Density: theory against experiment

Gd2W3O12 (C2/c): lab: 7470 kg/m³, or 7.47 g/cm³ | calculated: DFT-r2SCAN 7.44 g/cm³; r2SCAN+U 7.44 g/cm³
Ca3Al2Si3O12 (Ia-3d): lab: 3.59 g/cm³ (grossularite); 3.594 g/cm³ (grossular garnet) | calculated: HSE06+D3 3.69 g/cm³; r2SCAN0 3.66 g/cm³; r2SCAN+rVV10 3.63 g/cm³; DFT-HSE06 3.6 g/cm³; r2SCANh 3.62 g/cm³; DFT-r2SCAN 3.6 g/cm³
LaCoAl4 (Pmma): lab: 4.61 g/cm³ (orthorhombic) | calculated: DFT-PBEsol 4.775 g/cm³; DFT-PBE 4.63 g/cm³; DFT-r2SCAN 4.68 g/cm³
NH3 phase I (P213): lab: 800 kg/m³, or 0.8 g/cm³ (solid, solid cryogen) | calculated: DFT-r2SCAN 0.9 g/cm³
Ni2Si (Pnma): lab: 7.27 g/cm³ (δ); 7.2 g/cm³ (290 K); 7.44 g/cm³; 7.405 g/cm³ (X-ray) | calculated: DFT-PBEsol 7.585 g/cm³; DFT-PBE 7.29 g/cm³; DFT-r2SCAN 7.56 g/cm³; DFT (LDA) 7.8 g/cm³
Nd2CuO4 (I4/mmm): lab: 7.3 g/cm³ (tetragonal) | calculated: DFT (LDA) 8.014 g/cm³; DFT-PBE 7.568 g/cm³; DFT-PBEsol 7.751 g/cm³
U2N3 (Ia-3): lab: 11.24 g/cm³ (α, body-centered cubic, theoretical density); 11.3 g/cm³ (bixbyite); 11.2 g/cm³ (powder); 11.302 g/cm³ (cubic, X-ray density) | calculated: DFT-r2SCAN 11.16 g/cm³
alpha-NaOH: lab: 2.03 g/cm³ | calculated: PBE0 2.01 g/cm³; DFT-PBEsol 2.112 g/cm³; r2SCAN+D3 2.19 g/cm³; HSE06+D3 2.24 g/cm³; DFT-PBE 1.97 g/cm³; rev-vdW-DF2 2.05 g/cm³; DFT-r2SCAN 2.11 g/cm³; r2SCAN+rVV10 2.17 g/cm³
NaMgF3 (Pnma): lab: 3.03 g/cm³ (neighborite, measured specific gravity); 3.058 g/cm³ (orthorhombic perovskite, 298 K) | calculated: DFT-r2SCAN 3.12 g/cm³; DFT-PBEsol 3.079 g/cm³; r2SCAN+rVV10 3.16 g/cm³; DFT-PBE 2.94 g/cm³; r2SCAN0 3.18 g/cm³
SiO2 (P212121): lab: 2.239 g/cm³ (β-tridymite, 428 K) | calculated: DFT-PBEsol 2.229 g/cm³; DFT-HSE06 2.2 g/cm³; DFT-PBE 2.176 g/cm³
PbLu2Se4 (Pnma): lab: 7.8206 g/cm³ (orthorhombic, calculated from X-ray cell) | calculated: r2SCAN+rVV10 7.88 g/cm³; DFT-HSE06 7.68 g/cm³; DFT-r2SCAN 7.74 g/cm³
CoAs2 (Pnnm): lab: 7.2 g/cm³ (orthorhombic) | calculated: DFT-PBEsol 7.657 g/cm³; DFT-r2SCAN 7.53 g/cm³; DFT-PBE 7.35 g/cm³